## ZrPd4Sn (Cmmm)
r²SCAN results
unscreened intraband plasma energy: 4.88 eV
minimum Drude plasma frequency over polarization directions: 3.97 eV
lowest plasmon excitation energy: 12.37 eV
solar absorptivity of the opaque material: 47 %
daylight transmittance of a 10 nm film: 26 %
width of the hyperbolic region: 0.00 eV

## MgNbNi6 (P4/mmm)
r²SCAN results
unscreened intraband plasma energy: 2.66 eV
minimum Drude plasma frequency over polarization directions: 1.78 eV
lowest plasmon excitation energy: 10.46 eV
plasmonic figure of merit −ε′/ε″ at 633 nm: 0.21
solar absorptivity of the opaque material: 36 %
daylight transmittance of a 10 nm film: 14 %

## Hf$_{2}$Si (P6$_{3}$/mmc)
r²SCAN results
unscreened intraband plasma energy: 2.63 eV
minimum Drude plasma frequency over polarization directions: 2.15 eV
lowest plasmon excitation energy: 18.01 eV
solar absorptivity of the opaque material: 40 %
daylight transmittance of a 10 nm film: 21 %
width of the hyperbolic region: 0.00 eV

## SrCaMgZn (P4mm)
r²SCAN results
unscreened intraband plasma energy: 4.52 eV
minimum Drude plasma frequency over polarization directions: 4.21 eV
lowest plasmon excitation energy: 9.11 eV
plasmonic figure of merit −ε′/ε″ at 633 nm: 0.57
solar absorptivity of the opaque material: 32 %
daylight transmittance of a 10 nm film: 39 %

## TaNbMo$_{6}$ (Amm2)
r²SCAN results
unscreened intraband plasma energy: 6.81 eV
minimum Drude plasma frequency over polarization directions: 6.31 eV
lowest plasmon excitation energy: 11.05 eV
plasmonic figure of merit −ε′/ε″ at 633 nm: 0.09
solar absorptivity of the opaque material: 33 %
daylight transmittance of a 10 nm film: 14 %

## La$_{2}$FeGa$_{6}$ (Fm-3m)
r²SCAN results
unscreened intraband plasma energy: 4.22 eV
lowest plasmon excitation energy: 13.74 eV
solar absorptivity of the opaque material: 40 %
daylight transmittance of a 10 nm film: 20 %
mean interband ε″ (800–2500 nm): 35

## Ca$_{2}$AgSn$_{3}$ (Cm)
r²SCAN results
unscreened intraband plasma energy: 3.65 eV
minimum Drude plasma frequency over polarization directions: 2.57 eV
lowest plasmon excitation energy: 12.20 eV
solar absorptivity of the opaque material: 41 %
daylight transmittance of a 10 nm film: 20 %
width of the hyperbolic region: 0.00 eV

## La6YIn2 (C2/m)
r²SCAN results
unscreened intraband plasma energy: 2.37 eV
minimum Drude plasma frequency over polarization directions: 2.21 eV
lowest plasmon excitation energy: 10.73 eV
plasmonic figure of merit −ε′/ε″ at 633 nm: 0.49
solar absorptivity of the opaque material: 33 %
daylight transmittance of a 10 nm film: 20 %